Calculated properties

YVO2(SeO3)2 (space group #39) was studied in r2SCAN meta-GGA, where its per-atom electron population of the occupied O(2p) states equals 4.8 and its barycentre of the filled part of the O 2p band referenced to the valence band edge E_v equals -3.09 eV.
Within r2SCAN meta-GGA, Pd8AlBi2 (space group C2/m) is found to have an avg. Bader vol. (Pd) of 17.5 Å^3, an avg. Bader vol. (Al) of 6.5 Å^3 and an avg. Bader vol. (Bi) of 19.9 Å^3.
Within r2SCAN meta-GGA, Zr3Fe4Si4 (space group Immm) is found to have a maximum local spin magnetic moment μ_spin within a sphere of 2.22 μB and an energy change from the most favourable altermagnetic order to the most favourable competing order of -136 meV per magnetic atom.
Within r2SCAN meta-GGA, K2LaPuO6 (space group #225) is found to have an energy above the convex hull of 0.0 meV/atom, an atomization energy per atom of 5.28 eV atom⁻¹, a theoretical density of 5.53 g/cm³ and an energy of formation including the spin-orbit interaction of -2.757 eV atom⁻¹.
Sm3Tl5 (space group #63) was studied in r2SCAN meta-GGA, where its V/N equals 27.6 A^3/atom.
Within r2SCAN meta-GGA, Y4Ni3Al (space group #25) is found to have a bare conduction-electron plasma energy E_p of 2.89 eV, a minimum Drude plasma frequency over polarization directions of 1.61 eV, a lowest plasmon excitation energy of 13.16 eV, a localized surface plasmon resonance quality factor −ε_1/ε_2 at 633 nm of 0.36, an absorptance averaged over the solar spectrum in the opaque limit of 39 % and a fraction of daylight transmitted by a 10-nm-thick film of 28 %.
SmMgIn (space group P-62m) was studied in r2SCAN meta-GGA, where its formation energy from the elements equals -0.54 eV atom⁻¹.
Within r2SCAN meta-GGA, Cs2TcF7 (space group #15) is found to have a principal EFG component V_zz at the Cs site of 7.13 ×10²¹ V/m², an asymmetry parameter of the electric field gradient at Cs of 0.54, a size of the Cs NMR quadrupolar coupling C_Q of 0.591 MHz, a position of the highest-frequency peak in the cesium NQR spectrum of 0.123 MHz, a principal EFG component V_zz at the Tc site of -13.0 ×10²¹ V/m² and an asymmetry parameter of the electric field gradient at Tc of 0.26.